Computed values

- thallium erbium uranium sulfide (Tl3Er3US8) (R-3m): r2SCAN+rVV10 formation energy -1.7 eV/atom
- Cs2ZrI5Br (I4mm): r2SCAN+rVV10 band centre from the valence band top (filled shells, Br 4p) -2.26 eV
- La2NiIr3 intermetallic (R-3m): r²SCAN unscreened plasma energy of free electrons 3.42 eV, lowest plasmon 12.87 eV, plasmonic quality −ε1/ε2 at 633 nm 0.36, sunlight absorbed by an opaque piece 38 %, daylight through a 10 nm film 23 %, width of hyperbolic range 0.00 eV
- C8H6N4O8 (P21/c): r2SCAN+rVV10 volume 10 Å³/atom